DFT results

* In4AlGaAs2Sb4 (Cm), -1% biaxial strain in the (010) plane: DFT-PBEsol a 7.557 angstrom, cell parameter along the b axis 13.38 angstrom, lattice constant c 7.559 angstrom, ρ 5.508 g/cm3, nearest-neighbor distance averaged over all atoms 2.602 angstrom, shortest Al–neighbor distance in the first coordination shell 2.522 angstrom